crystal  case  theory  remark  result
bare Ru(0001)  bis(1-dimethylamino-2-propoxo)nickel adsorbed, 1.57 nm² cell  RPBE//r2SCAN+rVV10  not checked against measurements; the adsorbed molecule has a nearly broken bond  molecular adsorption energy (negative if bound) 0.21 eV
TiN (100), bare  reaction C8H18O3P* + H2 → OctPO3H2 + H* at a full inhibitor layer of octylphosphonic acid (bound by OctPO3H2 → PC8H18O3* + ½ H2; 5.0 per nm²), 1.78 nm² slab cell, gas phase at 10 Pa  transition-state theory on optB88-vdW//r2SCAN+rVV10  r2SCAN+rVV10 missed its lab check on layers' densities and losses; the saddle may be that of another motion  Arrhenius activation energy of the reaction from the adsorbed state (250 °C) 1.67 eV; log10 of the rate constant of the reaction from the adsorbed state in s⁻¹ (250 °C) -3.6; log10 of the reverse rate constant in s⁻¹ (250 °C) 10.5; log10 of the reaction probability per collision (250 °C) -39.3
clean Cu(111)  reaction Ru(tmm)(CO)3 → Ru(tmm)(CO)2* + CO* (Ru(tmm)(CO)3 = tricarbonyl(trimethylenemethane)ruthenium) at a full inhibitor layer of trichloro(propyl)silane (bound by Si(nPr)Cl3 → SiC3H7Cl2* + Cl*; 2.0 per nm²), 1.48 nm² slab cell, gas phase at 10 Pa  transition-state theory on r2SCAN+rVV10  not checked against measurements; a spectator ligand has slipped on or left its metal; the inhibitors move aside, over an unknown barrier; with estimated vibrations  log10 of the prefactor of the reaction from the adsorbed state in s⁻¹ (250 °C) 12.6; log10 of the rate constant of the reaction from the adsorbed state in s⁻¹ (250 °C) -5.8; log10 of the reverse rate constant in s⁻¹ (250 °C) 11.9; log10 of the forward rate per site in s⁻¹, ignoring the reverse reaction (250 °C) -14.8
amorphous HfO2 film surface with an areal OH density of 6.7/nm²  HfCl4 adsorbed on a full inhibitor layer of methanethiol (bound by MeSH + OH* → CH3S* + H2O; 3.3 per nm²), less one molecule per cell,, 1.19 nm² slab cell, gas phase at 10 Pa  transition-state theory on rev-vdW-DF2//r2SCAN+rVV10  not checked against measurements; one patch of a glass that a learned potential made; with estimated vibrations  log10 of the equilibrium fractional coverage by the intact molecule, ignoring reactions (250 °C) -1.6
amorphous SiO2 with 4.1 OH per nm²  reaction [C10H22Si]H* + RuO4 → [C10H22Si]ORuO2(OH)* at a full inhibitor layer of (dimethylamino)dimethyl(octyl)silane (bound by SiMe2(nOct)(NMe2) + H* → SiC10H23* + C2H7N; 2.8 per nm²), less one molecule per cell,, 1.45 nm² cell, gas at 10 Pa  transition-state theory on r2SCAN+rVV10  not checked against measurements; one patch of a glass that a learned potential made; the reference layer relaxed to a lower form; the slab has a lower form; with estimated vibrations  log10 of the net rate per site in s⁻¹, ignoring competing reactions (150 °C) -4.8; log10 of the net rate per site in s⁻¹, ignoring competing reactions (250 °C) -3.7; log10 of the net rate per site in s⁻¹, ignoring competing reactions (350 °C) -3.3
bare Mo(110)  reaction MoCl5 → MoCl4* + Cl* at a full inhibitor layer of 1,3-diisopropylimidazol-2-ylidene (bound by IiPr → C9H15N2* + ½ H2; 2.0 per nm²), 1.54 nm² cell, gas at 10 Pa  transition-state theory on r2SCAN+rVV10  not checked against measurements; each molecule is taken to wait as the bound ion; from a constrained structure, not a true saddle; the reference layer relaxed to a lower form; with estimated vibrations  log10 of the reverse rate constant in s⁻¹ (400 °C) 10.9
bare W(110)  bis(acetylacetonato)dioxomolybdenum adsorbed on a full inhibitor layer of aniline (bound by aniline → C6H6N* + ½ H2; 2.7 per nm²), less one molecule per cell,, 1.48 nm² cell, gas at 10 Pa  transition-state theory on rev-vdW-DF2//r2SCAN+rVV10  not checked against measurements; with estimated vibrations  log10 of the equilibrium fractional coverage by the intact molecule, ignoring reactions (250 °C) 0.0
Si(100)-(2×1), with one H on each dimer atom, carrying the product of Ru(PhEt)(Et-chd) → Ru(PhEt)* + Et-chd  reaction RuH(PhEt)* + H2 → RuH(H2)* + PhEt, supercell area of 1.18 nm²  r2SCAN+rVV10  the precursor's own reaction is doubtful  length of the new Ru-H bond in the product 1.72 Å
amorphous Al2O3 film surface with an areal OH density of 7.2/nm²  WOCl4 adsorbed on a full inhibitor layer of aniline (bound by aniline + OH* → C6H6N* + H2O; 4.5 per nm²), less one molecule per cell,, 1.11 nm² slab cell, gas phase at 10 Pa  transition-state theory on HSE06-D3(BJ)//r2SCAN+rVV10  not checked against measurements; its electronic state is in doubt; one patch of a glass that a learned potential made; the slab has a lower form; with estimated vibrations  log10 of the equilibrium fractional coverage by the intact molecule, ignoring reactions (400 °C) -8.4